Computed values

NbRh2 (space group Cmcm) was studied in DFT (LDA), where its density of states within about 0.2 eV of the Fermi energy equals 0.918 states/eV per atom.
Within r2SCAN+rVV10, AgNiTi4 (space group P4/mmm) is found to have a density of states within about 0.2 eV of the Fermi energy of 0.661 states/eV per atom.
Within r2SCAN+SOC, ZnAgAu2 (space group P4/mmm) (P = 12 GPa) is found to have a density of states within about 0.2 eV of the Fermi energy of 0.252 states/eV per atom and an avg. Fermi velocity vF of 11.91 10⁵ m/s.
FeRh2In (space group P4/mmm) (-4.5% uniaxial strain along [100]) was studied in DFT-HSE06, where its density of states within about 0.2 eV of the Fermi energy equals 0.217 states/eV per atom, its spin polarization P close to the Fermi level equals 24.17 %, its maximum atom-resolved spin moment equals 3.733 μ_B, its energy relative to the unstrained structure equals 22.22 meV atom⁻¹ and its uniaxial tensile stress (negative in compression) equals -10.36 GPa.
Within DFT-HSE06, Ir2CaBaGe6 (space group Amm2) (P = 6 GPa) is found to have a density of states within about 0.2 eV of the Fermi energy of 0.298 states/eV per atom.
Within r2SCAN+D3(BJ), 3R-NbSe2 (space group R3m) (+1% biaxial strain in the (0001) plane, other dimensions held) is found to have a density of states within about 0.2 eV of the Fermi energy of 0.957 states/eV per atom, an avg. Fermi velocity vF of 2.255 10⁵ m/s, an energy relative to the unstrained structure of 2.964 meV atom⁻¹ and a half-trace of the in-plane stress tensor (compression negative) of 1.980 GPa.
Rh2SrB2 (space group Fddd) was studied in DFT-PBEsol, where its density of states within about 0.2 eV of the Fermi energy equals 0.205 states/eV per atom.
Within DFT-PBEsol, WMoPt2 (space group P4/mmm) (on the lattice of WMoRh2) is found to have a density of states within about 0.2 eV of the Fermi energy of 0.969 states/eV per atom, an avg. Fermi velocity vF of 3.743 10⁵ m/s, a free-carrier plasma energy averaged over all directions of 6.395 eV, an in-plane Drude plasma frequency of 6.705 eV, a c-axis Drude plasma frequency of 5.724 eV and a ρ × λ (directional average) of 6.943 10⁻¹⁶ Ω m².
Within DFT-r2SCAN, PtVGe (space group P21/m) ((100) in-plane biaxial strain of +4.5%, no out-of-plane cell relaxation) is found to have a density of states within about 0.2 eV of the Fermi energy of 0.599 states/eV per atom and a half-trace of the in-plane stress tensor (compression negative) of 15.30 GPa.
Within DFT-PBEsol, CuRh (space group I41/amd) is found to have a density of states within about 0.2 eV of the Fermi energy of 1.346 states/eV per atom, an avg. Fermi velocity vF of 2.261 10⁵ m/s, an arithmetic mean of the Voigt and Reuss shear moduli of 81.47 GPa, a VRH Young's modulus of 218.2 GPa, a C11 of 283.7 GPa and a C12 of 199.4 GPa.
Within DFT-HSE06, TaZrC2 (space group R-3m) is found to have a density of states within about 0.2 eV of the Fermi energy of 0.233 states/eV per atom and an avg. Fermi velocity vF of 8.815 10⁵ m/s.
Within DFT-r2SCAN, CuPt2Si (space group P4/mmm) (using the Rh2CuSi cell parameters) is found to have a density of states within about 0.2 eV of the Fermi energy of 0.370 states/eV per atom, an avg. Fermi velocity vF of 6.412 10⁵ m/s, a free-carrier plasma energy averaged over all directions of 6.561 eV, an in-plane Drude plasma frequency of 6.204 eV, a c-axis Drude plasma frequency of 7.224 eV and a ρ × λ (directional average) of 9.619 10⁻¹⁶ Ω m².